Calculated properties

DFT (r2SCAN) predicts that Mo occupying a Co site at the coincidence-site-lattice Σ5 (310)[001] symmetric tilt boundary in fluorite CoSi2 (most stable site, solute coverage of 1 atom per 0.89 nm²) (remark: a lower, rearranged form isn't counted) has a shortest Mo-Si distance from the solute of 2.47 Å, a shortest Mo-Co distance from the solute of 2.78 Å, a Bader charge on the Mo solute atom of 0.36 e, a Hirshfeld-partitioned magnetic moment of solute Mo of 0.00 μ_B and a volume of the Voronoi polyhedron around the Mo solute of 13.4 Å³.